Within DFT-LDA, Pb2SrIrO6 (space group Fm-3m) (at 9 GPa) is found to have a V/N of 13.7 Å³ per atom.